Computed values

CaCdIn4Sn2 [P4/mmm] by r²SCAN, from the optical spectrum -> plasma energy of the free electrons 6.43 eV
HfTa8 [I4/mmm] by r²SCAN, from the optical spectrum -> plasma energy of the free electrons 6.25 eV
Pd2Ti [Immm] by r²SCAN, from the optical spectrum -> plasma energy of the free electrons 4.38 eV
Ca3La2Se4Zn5 [R-3m], wavelength: 633, thickness: 10 by r²SCAN, from the optical spectrum -> plasma energy of the free electrons 1.90 eV
Y2InGe2 [P4/mbm] by r²SCAN, from the optical spectrum -> plasma energy of the free electrons 3.63 eV
CuInMg [F-43m] by r²SCAN, from the optical spectrum -> plasma energy of the free electrons 8.10 eV
BaCuGe [P63/mmc] by r²SCAN, from the optical spectrum -> plasma energy of the free electrons 4.37 eV
BaGe3Pd [I4mm] by r²SCAN, from the optical spectrum -> plasma energy of the free electrons 5.00 eV
GaHfN2Ta2 [P63/mmc] by r²SCAN, from the optical spectrum -> plasma energy of the free electrons 4.31 eV
GaIn3Pd4 [Im-3m], wavelength: 633, thickness: 10 by PBEsol, from the optical spectrum -> plasma energy of the free electrons 7.17 eV
In3Zr [I4/mmm] by r²SCAN, from the optical spectrum -> plasma energy of the free electrons 4.10 eV
F5Zn2 [Cmmm], wavelength: 633, thickness: 10 by PBEsol, from the optical spectrum -> plasma energy of the free electrons 2.21 eV
AlGa3HgMg5 [R3m], wavelength: 800, thickness: 10 by PBE, from the optical spectrum -> plasma energy of the free electrons 8.61 eV
BaCoP2Ru [I-4m2] by r²SCAN+rVV10, from the optical spectrum -> plasma energy of the free electrons 3.40 eV
La2TeI2 [R-3m] by r²SCAN, from the optical spectrum -> plasma energy of the free electrons 2.75 eV
BaCd2Sn2 [I4/mmm], wavelength: 508, thickness: 10 by r²SCAN, from the optical spectrum -> plasma energy of the free electrons 5.44 eV